At the r2SCAN level, Sr3SeO6 (space group No. 148) shows a hole effective mass in the ab plane of 4.4 m0 and a hole eff. mass (c direction) of 3.8 m0.
At the r²SCAN+rVV10 level, NH3SO3 (space group Pbca) shows a b-axis hole effective mass of 12 m0.
At the r²SCAN+rVV10 level, Y3Ag4AlS8 (space group No. 12) shows a mh at 12° to the (100) plane normal of 0.59 m0, a hole mass 12° off the c-axis of 0.87 m0 and a b-axis hole effective mass of 1.1 m0.
At the r2SCAN level, InHfF5 (space group No. 14) shows a b-axis hole effective mass of 2.8 m0, a hole mass 4° off the c-axis of 3.8 m0 and a mh at 4° to the (100) plane normal of 24 m0.
At the r²SCAN+rVV10 level, Gd2GeAt2 (space group No. 164) shows a hole effective mass in the ab plane of 0.64 m0 and a hole eff. mass (c direction) of 6.6 m0.
At the r2SCAN level, CuS2O7 (space group No. 2) shows a hole band mass in a direction inclined at 4° to [100] of 12 m0.
According to r²SCAN+rVV10, BiInSe3 (space group No. 160) has a hole effective mass in the ab plane of 0.73 m0 and a hole eff. mass (c direction) of 0.40 m0.
At the r2SCAN level, Cs2HfO3 (space group No. 63) shows a hole eff. mass (c direction) of 2.4 m0, a b-axis hole effective mass of 4.0 m0 and an effective mass of holes in the a direction of 15 m0.
At the r2SCAN level, NaCdInF6 (space group P42nm) shows a hole effective mass in the ab plane of 2.2 m0 and a hole eff. mass (c direction) of 40 m0.
At the r2SCAN level, Na4Zr5O12 (space group P-3m1) shows a hole effective mass in the ab plane of 1.6 m0 and a hole eff. mass (c direction) of 36 m0.
At the r2SCAN level, KTlOsF6 (space group No. 5) shows a hole mass 21° off [101] of 17 m0 and a b-axis hole effective mass of 43 m0.
According to r2SCAN, CaBi15Ti12O48 (space group No. 1) has a hole effective mass at 2° from the b axis of 1.6 m0 and a hole band mass in a direction inclined at 2° to [100] of 5.1 m0.
At the r2SCAN level, YAlS3 (space group Pnma) shows a b-axis hole effective mass of 0.49 m0, an effective mass of holes in the a direction of 1.4 m0 and a hole eff. mass (c direction) of 1.7 m0.
At the r2SCAN level, TlCdScF6 (space group Imma) shows an effective mass of holes in the a direction of 4.9 m0, a b-axis hole effective mass of 16 m0 and a hole eff. mass (c direction) of 20 m0.
At the r²SCAN+rVV10 level, ordered Rb0.5Na0.5Br (space group No. 166) shows a hole effective mass in the ab plane of 3.5 m0 and a hole eff. mass (c direction) of 3.1 m0.
According to r²SCAN+rVV10, K2CuP (space group No. 63) has a hole eff. mass (c direction) of 2.5 m0, a b-axis hole effective mass of 2.8 m0 and an effective mass of holes in the a direction of 5.0 m0.